DFT results

DFT-HSE06 gives CsTlGeBr4 in I4mm, no. 107 a calculated minimum direct band gap of 1.64 eV, a calculated Eg^SOC of 1.57 eV and a calculated direct gap Eg,dir with spin-orbit coupling included of 1.57 eV.
r2SCAN+rVV10 gives C6H8NO3P in P21, no. 4 a mean atoms-in-molecules (AIM) basin volume for C of 11.1 Å3, a mean atoms-in-molecules (AIM) basin volume for H of 4.2 Å3, a mean atoms-in-molecules (AIM) basin volume for P of 3.4 Å3, a mean atoms-in-molecules (AIM) basin volume for O of 18.2 Å3 and a mean atoms-in-molecules (AIM) basin volume for N of 14.0 Å3.